Q: What does r2SCAN+D3(BJ) give for trigonal In2Ga6Se5S3 (P3m1) ((0001)-plane biaxial strain: -0.75%)?
A: The V/N is 24 Å³/atom.